DFT results

compound; space group; case; theory; result
Pb3CoSc3Ge2; P-62m; -; PBEsol+SOC; calculated band gap 0.00 eV
VMo2Si2; P4/mbm; (001)-plane biaxial strain: +1.2%; r²SCAN; "density of states within about 0.2 eV of the Fermi level 0.750 states/eV per atom; energy relative to the unstrained cell 3.959 meV/atom; mean in-plane stress, positive in tension 3.922 GPa"